First-principles data

[DFT-r2SCAN] InGaZnO4 quenched into the amorphous state at 270 K ps⁻¹, O atom (bonded to 2 In and 1 Ga; 3.11 Å from the defect) at interstitial H (charge -1; as a hydroxyl; nearest metals Ga at 2.4 Å, In at 2.5 Å, Zn at 2.5 Å, In at 2.8 Å and In at 2.8 Å) (remark: not checked against measurements; a learned potential made the glass; metals trap two of the electrons, and in HSE06 such forms are almost never as stable as charge +1; includes a lasting rearrangement of the glass; without the cell's charged background, about 0.2 eV higher per unit of positive charge; with the core hole its sign may differ): ΔE_B(O 1s, initial state) with respect to the pristine-film O average = -0.20 eV, O 1s binding energy shift in the initial-state approximation, relative to the same atom without the defect = -0.02 eV